First-principles data

We ran rev-vdW-DF2 on ScSb3S3Te3 in Pm and found that its formation energy is -0.57 eV per atom.

We ran HSE on CsHTe in P21/m (at 1 GPa) and found that its computed smallest direct gap is 2.615 eV.

We ran mBEEF on Co6BSiGe in P-6 (spins ferromagnetic) (remark: doubtful: it includes the strain energy of another functional's geometry) and found that its formation energy is -0.22 eV per atom.

When TiIrCoPt in F-43m is calculated with GGA-PBEsol, the density of states within about 0.2 eV of the Fermi level is 1.485 states/eV per atom, the mean Fermi velocity is 1.889 10⁵ m/s, the spin polarisation near the Fermi level is -38.44 % and the largest spin moment on one atom is 1.258 μB.

When NiLi2Mn2O6 in R3 is calculated with PBEsol+DMFT, the largest lasting moment of a d shell in the paramagnet is 2.947 μB and the largest instantaneous moment of a d shell is 3.126 μB.

When AuRhO2 in R-3m (+5.4% shear strain between [1-100] and [0001]) is calculated with BLYP (remark: doubtful), the hole mass (harmonic mean over directions) is 2.099 m_e.

We ran GGA-PBEsol on NbMo8 in I4/mmm and found that its volume is 15.5 Å³ per atom.

We ran r²SCAN on HfNbGe2 in P-6m2 (at 5 GPa) and found that its reflectance at 589 nm is 42.12 %, its refractive index at 589 nm is 3.104, its extinction coefficient at 589 nm is 2.146, its refractive index at 193 nm is 1.620 and its extinction coefficient at 193 nm is 1.988.

We ran SCAN on HfZrSi2 in P4/mmm (+2% strain applied along the [100] axis) and found that its computed band gap is 0.00 eV.

We ran BEEF-vdW on CrRh4RuAl2 in P4/mmm and found that its computed band gap is 0.00 eV.

We ran HSE on Tl2RbAsF6 in Fm-3m and found that its volume is 20.6 Å³ per atom.

We ran SevenNet-0 (machine-learned potential) on Cs2SbF6 in Fm-3m and found that its shear modulus (Hill average) is 4.60 GPa, its Young's modulus (Hill average) is 12.23 GPa, its elastic constant C11 is 17.81 GPa, its elastic constant C12 is 8.94 GPa, its elastic constant C44 is 4.72 GPa and its Poisson's ratio (Hill average) is 0.329.